Compound  Symmetry  Functional  Lowest q = 0 optical phonon frequency ν_opt (minus sign if imaginary) [cm^-1]
tetragonal Sc₃Rh₂Al  No. 123  PET-OMAD-S (machine-learned potential)  101.4